theta-Al2O3 [C2/m], Hf on Al's site next to a vacancy of Al, charge 0, spin 1, on the Al site with 4 O at a mean 1.77 Å and the Al site with 4 O at a mean 1.77 Å, about Cs symmetry, nucleus: Al with 4 O at 1.74 to 1.79 Å, 1.79 Å from the atom with the most spin, mean of 2 alike / DFT-HSE06 (remark: the ground state is unsure; the isotropic part lacks core polarization) / ²⁷Al principal hyperfine constant Aii (smallest in magnitude): -12.5 MHz / principal ²⁷Al hyperfine coupling of second-largest magnitude: -14.0 MHz / largest-magnitude principal value of the ²⁷Al hyperfine tensor: -14.4 MHz
aluminum nitride, magnesium–zirconium defect pair (MgAl–ZrAl), charge +1, spin 1/2, about Cs symmetry, nucleus: Al with 4 N at 1.87 to 1.91 Å, 1.91 Å from the atom with the most spin, mean of 2 alike / DFT-HSE06 (remark: the isotropic part lacks core polarization) / ²⁷Al principal hyperfine constant Aii (smallest in magnitude): -24.5 MHz / principal ²⁷Al hyperfine coupling of second-largest magnitude: -27.1 MHz / largest-magnitude principal value of the ²⁷Al hyperfine tensor: -28.2 MHz